First-principles data

GGA-PBEsol gives La₂FeAlO₆ [P4/mmm] a DOS within ~0.2 eV of E_F of 0.256 states/eV per atom and a spin polarization near E_F of -57.87 %.
GGA-PBEsol gives La₂PtAu [Amm2] a DOS within ~0.2 eV of E_F of 0.816 states/eV per atom.
GGA-PBE gives HfTiN [Pmn21] (+1.2% uniaxial strain along [010]) (remark: doubtful: the average over energy may be far from the value at the Fermi level itself, and can even change the other way) a DOS within ~0.2 eV of E_F of 0.474 states/eV per atom.
r2SCAN meta-GGA gives WReS2Te2 [P-6m2] a DOS within ~0.2 eV of E_F of 0.399 states/eV per atom.
rSCAN gives PbSn [R3̄m] a DOS within ~0.2 eV of E_F of 0.488 states/eV per atom and an average Fermi velocity of 14.11 10⁵ m/s.
WC predicts that ZrZn2 [Fd-3m] (on the lattice of ZrFe2) has a DOS within ~0.2 eV of E_F of 1.122 states/eV per atom.
GGA-PBEsol gives Co₃PdPt₃ [R3] a DOS within ~0.2 eV of E_F of 1.034 states/eV per atom, a spin polarization near E_F of -53.03 % and a maximum local spin moment of 1.862 μ_B.
GGA-PBEsol gives RhPtCu₆ [P6̄m2] ((101̄0) biaxial strain, ε = -2%) a DOS within ~0.2 eV of E_F of 0.555 states/eV per atom.
r2SCAN meta-GGA gives Ti₂Ag [I4/mmm] ((001) biaxial strain, ε = +2%) a DOS within ~0.2 eV of E_F of 0.471 states/eV per atom, an average Fermi velocity of 4.157 10⁵ m/s, a strain energy E_s of 3.315 meV atom⁻¹ and an average of the two in-plane principal stresses (tension taken as positive) of 1.678 GPa.
GGA-PBE gives ordered Mg₂InSb₀.₅As₀.₅ [P4/mmm] (cell parameters taken from Li₄In₂SbAs) (remark: doubtful) a DOS within ~0.2 eV of E_F of 0.428 states/eV per atom.
GGA-PBEsol predicts that WO₂ [P4₂/mnm] (cell parameters taken from SnO₂) has a DOS within ~0.2 eV of E_F of 0.855 states/eV per atom.
GGA-PBE predicts that ordered Zr₀.₅Ti₀.₅H [Pmmm] (+2% (010) biaxial strain, out-of-plane dimension fixed) has a DOS within ~0.2 eV of E_F of 0.609 states/eV per atom, an average Fermi velocity of 2.676 10⁵ m/s, a strain energy E_s of 7.913 meV atom⁻¹ and an average of the two in-plane principal stresses (tension taken as positive) of 5.275 GPa.
r2SCAN meta-GGA gives BaLaTi₂O₆ [Fm3̄m] (applied [001]–[110] shear of +3.38%) a DOS within ~0.2 eV of E_F of 0.270 states/eV per atom, a strain energy E_s of 4.639 meV atom⁻¹ and a shear stress τ of 3.535 GPa.
revPBE predicts that Pd₆GeSi₂ [P6̄] has a DOS within ~0.2 eV of E_F of 0.214 states/eV per atom.
rev-vdW-DF2 predicts that CuSnO2 [P4mm] (remark: doubtful: two programs disagree under rev-vdW-DF2) has a DOS within ~0.2 eV of E_F of 0.434 states/eV per atom and an average Fermi velocity of 3.280 10⁵ m/s.
WC gives ordered Hf₀.₅Ti₀.₅Si [Pmc2₁] (uniaxially strained by -3% along [010]) a DOS within ~0.2 eV of E_F of 0.258 states/eV per atom.
GGA-PBEsol gives Fe₂CoPd₂ [I4mm] (cell parameters taken from Fe₂CoNi₂) a DOS within ~0.2 eV of E_F of 0.970 states/eV per atom, a spin polarization near E_F of -42.65 % and a maximum local spin moment of 2.791 μ_B.
GGA-PBEsol gives Fe₅Ni₂Pt [Pm] (under an applied pressure of 6 GPa) a DOS within ~0.2 eV of E_F of 1.078 states/eV per atom, a spin polarization near E_F of -40.11 % and a maximum local spin moment of 2.540 μ_B.
vdW-DF-cx gives Hf₄ZrC₂N₃ [Imm2] (+1% (001) biaxial strain, out-of-plane dimension fixed) a DOS within ~0.2 eV of E_F of 0.274 states/eV per atom.
rev-vdW-DF2 gives WVS4 [P-6m2] a DOS within ~0.2 eV of E_F of 0.335 states/eV per atom, a spin polarization near E_F of -36.94 % and a maximum local spin moment of 0.672 μ_B.
revPBE gives ScV3As5 [P-62m] a DOS within ~0.2 eV of E_F of 0.798 states/eV per atom, a spin polarization near E_F of 40.77 % and a maximum local spin moment of 1.089 μ_B.
DFT-LDA predicts that CoSe [P6₃/mmc] has a DOS within ~0.2 eV of E_F of 0.938 states/eV per atom and an average Fermi velocity of 3.602 10⁵ m/s.
GGA-PBE predicts that SrNi₂As₂ [I4/mmm] has a DOS within ~0.2 eV of E_F of 0.640 states/eV per atom.
LAK gives MnRh₂Lu [Fm3̄m] a DOS within ~0.2 eV of E_F of 0.355 states/eV per atom, an average Fermi velocity of 4.647 10⁵ m/s, a spin polarization near E_F of 29.50 % and a maximum local spin moment of 3.978 μ_B.